DFT results

compound & symmetry & theory & result \\
\hline
tetragonal Ga2 Mg1 Te4 & I$\bar{4}$ & r²SCAN+rVV10 & mean phonon frequency (Mg) 227 cm-1; mean phonon frequency (Ga) 162 cm-1; mean phonon frequency (Te) 103 cm-1 \\
Cu3TaTeSe3 & R3m & r²SCAN & mean phonon frequency (Cu) 131 cm-1; mean phonon frequency (Ta) 156 cm-1; mean phonon frequency (Te) 123 cm-1; mean phonon frequency (Se) 164 cm-1 \\